Calculated properties

compound & system & theory & remark & adsorption energy of the intact molecule, negative when bound [eV] \\
\hline
clean Mo(110) surface & bis(tert-butylimido)bis(dimethylamido)molybdenum adsorbed on a full inhibitor layer of acetic acid (bound by AcOH → C2H3O* + O* + ½ H2; 3.9 per nm²), 1.54 nm² surface unit cell & optB88-vdW//r2SCAN+rVV10 & not checked against measurements & -1.21 \\
clean Cu(111) surface & Hf(NO3)4 adsorbed on a full inhibitor layer of acetic acid (bound by AcOH → C2H3O2* + ½ H2; 6.7 per nm²), 1.48 nm² surface unit cell & rev-vdW-DF2//r2SCAN+rVV10 & not checked against measurements; the adsorbed precursor has a lower state, perhaps behind a barrier & -0.58 \\
amorphous Ta$_2$O$_5$ surface bearing 4.7 OH groups per nm² & MoO2Cl2 adsorbed on a full inhibitor layer of butylphosphonic acid (bound by BuPO3H2 + OH* → PC4H10O3* + H2O; 4.7 per nm²), less one molecule per cell,, 1.27 nm² surface unit cell & optB88-vdW//r2SCAN+rVV10 & not checked against measurements; one patch of a glass that a learned potential made; the reference layer relaxed to a lower form; the slab has a lower form & -1.25 \\
a-Si$_3$N$_4$ with 4.3 NH$_2$/nm² and 4.3 NH/nm² & TaCl5 adsorbed, 1.16 nm² surface unit cell & ωB97M-V//r2SCAN+rVV10 & not checked against measurements; includes a surface proton's move; one patch of a glass that a learned potential made; the slab has a lower form & -2.10 \\
amorphous HfO$_2$ surface bearing 6.7 OH groups per nm² & HfCl4 adsorbed on a full inhibitor layer of HCOOH (bound by HCOOH + OH* → CHO2* + H2O; 6.7 per nm²), less one molecule per cell,, 1.19 nm² surface unit cell & optB88-vdW//r2SCAN+rVV10 & not checked against measurements; one patch of a glass that a learned potential made & -1.27 \\
amorphous Al2O3 with 7.2 OH per nm² & isopropoxodimethylaluminium adsorbed on a full inhibitor layer of acetic acid (bound by AcOH + OH* → C2H3O2* + H2O; 5.4 per nm²), 1.11 nm² cell & optB88-vdW//r2SCAN+rVV10 & not checked against measurements; one patch of a glass that a learned potential made; the reference layer relaxed to a lower form; the slab has a lower form & -1.52 \\
clean Ru(0001) surface & HfCl4 adsorbed on a full inhibitor layer of ethanol (bound by EtOH → C2H5O* + ½ H2; 5.7 per nm²), less one molecule per cell,, 1.57 nm² surface unit cell & r2SCAN+rVV10 & not checked against measurements; the inhibitors move aside, over an unknown barrier & -2.72 \\
methylated amorphous SiO2 (a model of SiOCH), with 2.8 Si-CH3 and 1.4 OH per nm² & butanoic acid adsorbed, 1.45 nm² cell & optB88-vdW//r2SCAN+rVV10 & not checked against measurements; one patch of a glass that a learned potential made; the slab may have a lower form & -1.12 \\
4H-SiC(0001), with one OH on each top Si atom & tetrakis(dimethylamido)hafnium adsorbed, 0.98 nm² cell & ωB97M-V//r2SCAN+rVV10 & not checked against measurements; on the hexagonally stacked one of this polytype's two terraces & -0.92 \\
pristine TiN(100) & dichlorodimethylsilane adsorbed, 1.16 nm² surface unit cell & r2SCAN+rVV10 & not checked against measurements & -1.60 \\
pristine TiC(100) & MoO2Cl2 adsorbed, 1.21 nm² surface unit cell & rev-vdW-DF2//r2SCAN+rVV10 & not checked against measurements & -3.27 \\
Cu$_2$O(100) with bridging OH at an areal density of 5.6/nm², standing in for copper's native oxide & H2 adsorbed on a full inhibitor layer of acetic acid (bound by AcOH + OH* → C2H3O2* + H2O; 5.6 per nm²), 1.43 nm² surface unit cell & HSE06-D3(BJ)//r2SCAN+rVV10 & r2SCAN+rVV10 missed its lab check on layers' densities and losses; the reference surface relaxed to a lower form & -0.04 \\